First-principles data

r2SCAN gives the (112) surface of Ba2Si5N8 (space group Pmn21) (remark: may be polar) a surface energy of 1.91 J/m2. r2SCAN gives a (231)-oriented surface of CeMnFeB6 (cerium manganese iron boride) (space group Pbam) a surface energy of 2.02 J/m2. r2SCAN+rVV10 predicts that K2AgHgAsSe(11-28) surface (space group P-3m1) has a surface energy of 0.46 J/m2. r2SCAN predicts that a (10-11)-oriented surface of InTaF6 (indium tantalum fluoride) (space group R-3) has a surface energy of 0.10 J/m2. r2SCAN predicts that a (10-11)-oriented surface of Fe-Ru compound FeRu (space group P-6m2) has a surface energy of 2.63 J/m2. r2SCAN predicts that a (010)-oriented surface of Na2S5 (sodium sulfide) (space group Pnma) has a surface energy of 0.07 J/m2. r2SCAN predicts that a (100)-oriented surface of BaTcO3 (barium technetium oxide) (space group Pm-3m) has a surface energy of 1.30 J/m2. r2SCAN gives a (001)-oriented surface of Li3BiO4 (lithium bismuth oxide) (space group P4_2/mnm) a surface energy of 0.79 J/m2. r2SCAN+rVV10 gives the (110) surface of Li3In3Sn5 (space group P-42m) (remark: perhaps lowered by a distortion) a surface energy of 0.78 J/m2. r2SCAN gives the (001) surface of Sr2TiVN4 (space group P4mm) (remark: may be polar) a surface energy of 0.71 J/m2. r2SCAN gives a (11-23)-oriented surface of Mg3MoN4 (magnesium molybdenum nitride) (space group P-6m2) a surface energy of 1.76 J/m2. r2SCAN+rVV10 predicts that the (41-50) surface of Rb2HgP (space group P63/mmc) has a surface energy of 0.34 J/m2. r2SCAN gives a (20-1)-oriented surface of Ba2Tc3O8 (barium technetium oxide) (space group Cmmm) a surface energy of 1.15 J/m2. r2SCAN gives Cs4Sb2IBrCl10(112) surface (space group Cmmm) a surface energy of 0.08 J/m2. LDA predicts that L12 VPt3(111) surface has a surface energy of 2.14 J/m2. r2SCAN predicts that the (110) surface of Mn2FeRu (space group I4/mmm) has a surface energy of 2.32 J/m2. r2SCAN gives the (311) surface of Rb2SnO3 (space group Cmcm) a surface energy of 0.49 J/m2. r2SCAN gives a (0001)-oriented surface of Fe3Ni17Ge4 (iron nickel germanide) (space group P-62m) a surface energy of 1.72 J/m2. r2SCAN gives the (110) surface of Cs2SiSb2 (space group Ibam) a surface energy of 0.14 J/m2. r2SCAN predicts that CsMg(BF4)3(11-23) surface (space group R-3) has a surface energy of 0.38 J/m2. r2SCAN+rVV10 gives Tl4Sb4TeS7(11-20) surface (space group R3m) (remark: perhaps lowered by a distortion) a surface energy of 0.29 J/m2. r2SCAN+rVV10 predicts that a (110)-oriented surface of CdBiAs (cadmium bismuth arsenide) (space group I2_12_12_1) has a surface energy of 0.50 J/m2. r2SCAN gives the (11-22) surface of ZrTiCrMn3 (space group P63mc) a surface energy of 1.94 J/m2. PBEsol predicts that the (110) surface of HfOs3B (space group Pm-3m) has a surface energy of 3.23 J/m2. r2SCAN gives a (210)-oriented surface of NbMoAs2 (niobium molybdenum arsenide) (space group P2_1/m) a surface energy of 1.42 J/m2. r2SCAN predicts that Li4Mn(PO4)P(001) surface (space group P-42_1m) (remark: may be polar) has a surface energy of 1.41 J/m2. r2SCAN predicts that a (10-1)-oriented surface of Y-Fe-Ni compound Y3FeNi (space group C2/m) has a surface energy of 0.92 J/m2. r2SCAN+rVV10 predicts that a (210)-oriented surface of Sc-Zr-Nb-Fe compound ScZr2NbFe8 (space group P-4m2) has a surface energy of 2.76 J/m2. r2SCAN predicts that a (110)-oriented surface of Mn-Cu compound MnCu (space group P4/mmm) has a surface energy of 1.62 J/m2. r2SCAN+rVV10 gives tetragonal MgF2(101) surface a surface energy of 1.01 J/m2. r2SCAN predicts that rhombohedral LaNiO3(11-20) surface has a surface energy of 1.29 J/m2. r2SCAN gives a (102)-oriented surface of YCoC2 (yttrium cobalt carbide) (space group Amm2) (spin polarization neglected) a surface energy of 1.75 J/m2.